DFT results

the AlZn$_2$Sc$_2$ (100) surface (space group P4/mbm, no. 127) (6.7 Å film) was studied in AM05 (remark: doubtful: it includes the strain energy of another functional's geometry), where its γ$_{surf}$ equals 1.72 J m-2. A neutral Se antisite on the Te site (next to 1 Ga and 5 In) in GaIn$_2$Te$_2$Se (space group I4mm, no. 107) (30-atom cell, from the pure elements) was studied in DFT (r2SCAN), where its formation energy equals -0.37 eV. Within r2SCAN+rVV10, NiTaP (space group Pnma, no. 62) is found to have an E$_{form}$ of -0.83 eV/atom. Within TASK, ordered Cs$_{0.5}$Rb$_{0.5}$MgP (space group P4mm, no. 99) is found to have a calculated energy gap of 3.09 eV. Bi substituting for Sb in CuPt$_6$Sb (space group Fm-3m, no. 225) (1 in 4) was studied in r2SCAN+SOC (remark: doubtful: it includes the strain energy of another functional's geometry), where its substitutional energy equals 1.24 eV. the SnZn$_3$Ca$_4$ (10-10) surface (space group R-3m, no. 166) (6.0 Å film) was studied in DFT-PBEsol, where its vacuum work function equals 2.97 eV. the Al$_2$InAsSb$_2$ (010) surface (space group Imm2, no. 44) (12.9 Å film) was studied in hybrid DFT (HSE06), where its VBM depth below vacuum equals 5.31 eV. N substituting for O in Ba2LaTaO6 (space group R-3) (1 in 18) was studied in DFT (r2SCAN), where its substitutional energy equals 5.38 eV. Within DFT (r2SCAN), Al$_4$Pt$_2$MoTi (space group Pmm2, no. 25) is found to have a calculated energy gap of 0.00 eV. Within DFT (r2SCAN), Sb substituting for Pt (site 3 of 4) in a sheet of ordered PtS$_{0.75}$Se$_{1.25}$ (1 in 12) (remark: doubtful) is found to have a vacuum work function of 4.50 eV. Co$_3$Fe$_5$B$_8$ (space group Pmm2, no. 25) was studied in DFT (r2SCAN), where its density of states within about 0.4 eV of the Fermi energy equals 0.572 states/eV per atom, its spin polarization near E$_F$ equals -26.51 % and its highest spin magnetic moment among all atomic sites equals 1.730 μB. the Sn$_2$Pd$_4$ScY (11-20) surface (space group R-3m, no. 166) (6.9 Å film) was studied in hybrid DFT (HSE06), where its calculated energy gap equals 0.00 eV. The (10-10) surface of Sc3IrRh2Sn3 (space group P-62m) (6.4 Å film) was studied in DFT (r2SCAN), where its mean distance to the closest neighbouring atom equals 2.700 Å, its z$_{max}$ − z$_{min}$ of the slab's atomic positions equals 4.731 Å and its minimum atomic pair distance r$_{min}$ equals 2.626 Å. Within hybrid DFT (HSE06), the SnLa$_2$BaO$_6$ (001) surface (space group P2$_1$/c, no. 14) (13.1 Å film) is found to have an electron affinity of 0.87 eV. Ga substituting for Ge (8-fold site) in Y4Ni2SnGe4 (space group P-1) (1 in 12) was studied in SG4, where its density of states within about 0.4 eV of the Fermi energy equals 0.478 states/eV per atom. Zn substituting for Cu in AlCuCoTi (space group F-43m, no. 216) (1 in 8) was studied in DFT (r2SCAN), where its density of states within about 0.4 eV of the Fermi energy equals 0.699 states/eV per atom.